Simulation summary

tetragonal CaAuGa6 (space group P4/mmm), Cd-for-Au substitution, 1/4 substitution; MACE-MPA-0 (machine-learned potential); substitutional energy: 1.2 eV
Mo2VSe5Te, W-for-Mo substitution (next to 4 Se and 2 Te) in a sheet, 1/6 substitution; HSE06; calculated max. energy gap near E_F: 0.709 eV; calculated E_LUMO − E_HOMO: 0.709 eV; total spin magnetic moment of the cell: 3 μB; largest local spin magnetic moment μ_spin: 1.314 μB
orthorhombic OsRuAl4 (space group Pmc2_1); r2SCAN+rVV10 (remark: doubtful: it includes the strain energy of another functional's geometry); heat of formation: -0.6 eV per atom
orthorhombic Nb5Ir7 (space group Pmm2), Ag-for-Ir substitution (site 5 of 5), 1/14 substitution; PBEsol; density of electronic states g(E) within roughly 0.4 eV on either side of the Fermi level: 0.812 states/eV per atom